In(CH₃)₃ + HBr → In(CH₃)₂Br + CH₄ (gas-phase protonolysis)
functional: ωB97X-D3(BJ)
ΔS‡(298 K, 1 bar) relative to separated reactants on the singlet surface: -140.9 J/(mol K)
ΔZPE‡ (singlet, relative to separated reactants): 1.6 kJ mol⁻¹

zinc-blende gallium(III) arsenide (space group F4̄3m, No. 216), substitutional chromium on the gallium site, global-minimum configuration found for each charge state
functional: HSE06 hybrid DFT
defect level E(0/-1) − E_v, hydrostatic strain with ΔV/V₀ = -1.5%: 0.606 eV
defect level E(0/-1) − E_v, hydrostatic strain with ΔV/V₀ = +1.5%: 0.570 eV
ε(0/-1) − E_VBM at -2% (001) biaxial strain, lowest-energy orientation: 0.584 eV
ε(0/-1) − E_VBM at +2% (001) biaxial strain, lowest-energy orientation: 0.376 eV
defect level E(0/-1) − E_v in the most stable orientation, uniaxially stressed along [110] to -1% strain: 0.533 eV
defect level E(0/-1) − E_v in the most stable orientation, uniaxially stressed along [110] to +1% strain: 0.569 eV

vacuum-separated Hf₀.₅Zr₀.₅O₂ (100) slab containing 6 cation planes and constructed from the non-centrosymmetric orthorhombic structure (space group Pca2_1), polar axis c, Hf and Zr in alternate planes, 1×2 cell, bare, doped with 1 Ce for Hf per 51 Å² cell, dopants in the outermost cation layer at the face with the lower vacuum level before doping
functional: r2SCAN+rVV10
remark: not checked against measurements; the doped film is only metastable; includes a lasting rearrangement of the host
mean change on doping in the bond vectors of cation layer 1, counted from the face with the higher vacuum level before doping: 0.01 angstrom
mean change on doping in the bond vectors of cation layer 2, counted from the face with the higher vacuum level before doping: 0.01 angstrom
mean change on doping in the bond vectors of cation layer 3, counted from the face with the higher vacuum level before doping: 0.01 angstrom
mean change on doping in the bond vectors of cation layer 4, counted from the face with the higher vacuum level before doping: 0.04 angstrom
mean change on doping in the bond vectors of cation layer 5, counted from the face with the higher vacuum level before doping: 0.20 angstrom
mean change on doping in the bond vectors of cation layer 6, counted from the face with the higher vacuum level before doping: 0.57 angstrom

hydroxylated α-cristobalite SiO₂(101) (single silanols, 4.9 OH/nm²), band of the Ga-O stretch of O bonded to Ga and Hf (mixed with the bend of OH bonded to Hf; the lower in wavenumber of 2 such; 2 modes per cell) at the reacting site after the step Hf-O-H* + GaMe3 → Hf-O-GaMe2* + CH4 (earlier: HfCl4 binds at O-H and loses Cl as HCl, then H2O replaces the grafted group's Cl with OH, releasing HCl (three times)), supercell cross-section 1.6 nm²
functional: rev-vdW-DF2
remark: the product may have lower forms
average interatomic distance in the bonds that stretch: 1.938 angstrom

an extra Ag atom in amorphous Zr2Al2O7, Fermi level at mid-gap
functional: HSE06 on r2SCAN geometries
remark: not checked against measurements; a learned potential made the glass
energetically favoured charge state: 1 e

diamond(111) with a full monolayer of H on the top C atoms, one each, etch step (*C)3CH + F(g) → (*C)3C• + HF(g) (F• taking H), 0.88 nm^2 surface supercell
functional: HSE06-D3(BJ)//r2SCAN+rVV10 with a ωB97M-V cluster correction
remark: r2SCAN+rVV10 missed its lab check on barriers; no saddle was found; semilocal DFT tends to lower or remove radicals' barriers
effective activation energy E_a,eff (largest uphill climb from any state to a later one, desorption included): 0.38 eV

a-InGaZnO (In:Ga:Zn = 1:4:1), O atom (bonded to 1 In, 1 Ga and 1 Zn at 1.82 to 2.12 Å), defect-free quenched configuration #8
functional: r2SCAN meta-GGA
remark: such values missed their lab check; a learned potential made the glass
C_Q(¹⁷O): 5.22 MHz
asymmetry η_Q of the quadrupole coupling tensor: 0.41

aqueous oxidation of the Ge-Si bond of Ge(OH)-Si at a corner of a ten-atom cage cut from silicon and capped with H, as on a (111) face, with Si elsewhere (a cluster model of SiGe) by HO2⁻, 1 M etchant, +3 explicit H2O, multi-step oxidation
functional: ωB97M-V/C-PCM//B3LYP-D4
remark: this method missed its lab check
Gibbs free energy of the reactant complex relative to the separated reactants at 25 °C: 3.5 kJ mol⁻¹
ΔG‡(TS1) vs. separated reactants (Si–O formation, 25 °C): 24.7 kJ mol⁻¹
Gibbs energy of the uncleaved intermediate referenced to infinitely separated reactants at 25 °C: -15.9 kJ mol⁻¹
Gibbs energy of the second transition state relative to the separated reactants (Ge-O forms, Ge-Si breaks and O-O breaks, 25 °C): 12.6 kJ/mol
Gibbs energy ΔG of the post-reactive complex relative to the reactants at infinite separation (25 °C): -418.3 kJ mol⁻¹

MgZnO2 (space group Pmc21), P on Mg's site, an ordered alloy
functional: HSE06 hybrid DFT
remark: may be too deep; the host's gap may be too narrow; a less sure level
(+3/+2) CTL above the VBM: 3.11 eV
(+3/+2) CTL below the CBM: 0.75 eV
(+2/+1) CTL above the VBM: 3.38 eV
(+2/+1) CTL below the CBM: 0.48 eV

pristine Mo(110), band of the C-H stretch of CH3 bonded to C (the lower in wavenumber of 2 such; 2 modes per cell) at the reacting site after the step SiH3(NiPr2) → SiH3* + NiPr2*, supercell cross-section 1.1 nm²
functional: r2SCAN+rVV10
remark: such values missed their lab check in r2SCAN+rVV10; the product may have lower forms
position of the band's lowest-lying mode in the harmonic approximation: 2914 cm⁻¹
highest harmonic normal-mode frequency within the band: 2938 cm⁻¹

reaction of adsorbed Co(acac)2 with adsorbed O to Co(acac)* + CH₃C(O)₂CHC(CH₃)O* on Co(0001), acac: acetylacetonate
functional: harmonic transition-state theory on RPBE//rev-vdW-DF2
remark: only an estimate, as no saddle converged
log10 of the forward reaction rate per site in s⁻¹ at unit coverages and 200 °C: -13.9
log10 of the forward reaction rate per site in s⁻¹ at unit coverages and 300 °C: -9.2
log10 of the forward reaction rate per site in s⁻¹ at unit coverages and 400 °C: -6.0
300 °C reverse rate constant per site at unit coverages, log10(k/s⁻¹): -3.5

clean rhodium (111) surface, ordered monolayer of the alcohol C18H38O (R-OH → RO* + ½ H2, R = octadecyl), areal density 4.02 nm⁻², 1-molecule supercell
functional: r2SCAN+rVV10 on rev-vdW-DF2 geometries
remark: not checked against measurements
reaction energy per molecule relative to the uncoated surface and gas-phase molecules (negative = favorable): -2.02 eV
work function of the surface without the monolayer: 5.24 eV